Computed values

At the HSE12s level, K2H2VOF5 (C2/c) shows a calculated HOMO-LUMO energy gap ΔEHL of 4.797 eV and a largest on-site spin moment of 1.647 μ_B. At the HSE06 level, a lead dopant on an indium site (Pb(In)) in indium gallium zinc oxide (InGaZnO4) (R3m) (1 in 4) shows a calculated HOMO-LUMO energy gap ΔEHL of 0.000 eV. At the PBEsol level, a neutral F vacancy (2-fold site) in CsCOF3 (P21/c) (24-atom cell) shows a calculated HOMO-LUMO energy gap ΔEHL of 1.483 eV. According to r2SCAN+D3(BJ), a neutral nitrogen-on-phosphorus antisite (N(P)) (site 2 of 3) in As2 Ga6 N1 P3 (P1) (24-atom cell) has a calculated HOMO-LUMO energy gap ΔEHL of 0.000 eV. According to HSE06, a neutral P vacancy (next to 3 Ga and 1 In) in In2GaPAs2 (Pm) (24-atom cell) has a calculated HOMO-LUMO energy gap ΔEHL of 0.000 eV. According to HSE06, rhenium substituting for tin in Sn6SiO8 (#119) (1 out of 12) has a calculated HOMO-LUMO energy gap ΔEHL of 0.752 eV, a cell spin magnetic moment of 1 μ_B and a largest on-site spin moment of 0.957 μ_B. At the HSE06 level, a bismuth dopant on a tellurium site (Bi(Te)) (next to 1 Cd and 3 Zn) in ordered Cd0.125Zn0.875S0.75Te0.25 (Cm) (1 in 4) shows a calculated HOMO-LUMO energy gap ΔEHL of 0.000 eV. At the PBEsol level, a neutral potassium self-interstitial (K(i)) in I6 K1 Mn1 Sb1 (P312) (27-atom cell) (remark: doubtful: the cell's symmetry or starting geometry may have kept it from a lower structure) shows a calculated HOMO-LUMO energy gap ΔEHL of 0.000 eV.